* monoclinic gallium oxide, substitutional Se on the O site, on the O site with 3 Ga neighbours at a mean 1.91 Å, net spin 1 μB at charge +3 and 0 μB at charge +2: r2SCAN + one-dimensional multiphonon theory with HSE06 coupling (remark: one charge is never the lowest (negative U); other routes probably dominate; depends on where the coupling is taken; such values missed their lab check badly, and real capture can be far faster) direct multiphonon capture cross-section at 300 K (electron capture at charge +3) 2.9e-21 cm²
* monoclinic HfO2 (P21/c), N on O's site next to a vacancy of O, on the O site with 4 Hf neighbours at a mean 2.20 Å and the O site with 4 Hf neighbours at a mean 2.20 Å, net spin 0 μB at charge -1 and 1 μB at charge -2, in a metastable form at charge -2: r2SCAN + one-dimensional multiphonon theory with HSE06 coupling (remark: the pair isn't bound at some charges; one charge would lose its carrier to a band; such values missed their lab check badly, and real capture can be far faster) direct multiphonon capture cross-section at 300 K (electron capture at charge -1) 4e-21 cm²
* a-InGaZnO (In:Ga:Zn = 1:4:1), O atom (bonded to 1 In and 2 Ga at 1.84 to 2.13 Å), defect-free, quenched sample 6: r2SCAN with semicore states (remark: such values missed their lab check; a learned potential made the glass) quadrupole coupling C_Q of ¹⁷O 5.64 MHz
* V_N–F complex near the Al2O3/GaN(0001) interface, 1.5 Å into the GaN from interface 1, the Ga face, (0001), of GaN against Al2O3: r²SCAN (remark: one site in one model; the defect moves or rebonds away from this site; includes a wider rearrangement of the stack; its depth differs with its charge; not checked against measurements) binding energy (positive if bound) relative to a free F atom (Fermi level at the CBM of GaN) 4.30 eV
* amorphous Ga-Zn oxide (Ga:Zn = 2:1), Ga atom (bonded to 4 O; 3.36 Å from the defect) at an O vacancy holding one H (charge +1; as H on metal; the missing O was bonded to 3 Ga; nearest metals Ga at 1.8 Å, Ga at 1.9 Å, Ga at 2.8 Å, Ga at 3.5 Å and Ga at 3.7 Å): LAK on r2SCAN geometries (remark: such values missed their lab check; a learned potential made the glass; includes a lasting rearrangement of the glass) quadrupole coupling C_Q of ⁷¹Ga 14.4 MHz
* Sc at the coincidence interface of Cu(111) with bcc Ta(110), one solute atom per 0.78 nm², matched at 14:10 surface cells, rotated by 10.2°, Ta strained by 3.1% and -2.7%: GGA-PBEsol (remark: not checked against measurements; an idealized interface, with no sites tried inside the Ta) segregation energy from a substitutional site in bulk Cu (negative if bound) (most stable site) -0.29 eV
* amorphous Si2N2O surface with 1.7 NH2/nm², 3.4 OH/nm² and 3.4 NH/nm², etch step (*O)Si(OH)3 + H2O(g) → *OH + Si(OH)4(g) (H2O breaking the last Si-O back bond; once the site has reacted with 2 H2O), at the Si that starts bonded to O at 1.62, O at 1.62, O at 1.63 and O at 1.63 Å, whose 1.62 Å bond breaks, 1.18 nm² cell: RPBE//r2SCAN+rVV10 (remark: r2SCAN+rVV10 missed its lab check on barriers; its edge-sharing tetrahedra may be unusually reactive; one patch of a glass that a learned potential made; one site of one small amorphous model; the surface is metastable, as it has a lower form) activation barrier (from the adsorbed state) 1.67 eV, transition-state energy (relative to the separated reactants) 1.52 eV, reverse barrier (from the adsorbed products) 1.46 eV
* sapphire (alumina), defect pair of substitutional Cl on the O site and substitutional Ga on the Al site, in its lowest form at each charge: HSE (remark: not checked against measurements) lowest principal value of the elastic dipole (positive if it expands the crystal) (charge -1, Fermi level at the valence band top) 25.5 eV, middle principal value of the elastic dipole (positive if it expands the crystal) (charge -1, Fermi level at the valence band top) 44.4 eV, highest principal value of the elastic dipole (positive if it expands the crystal) (charge -1, Fermi level at the valence band top) 51.2 eV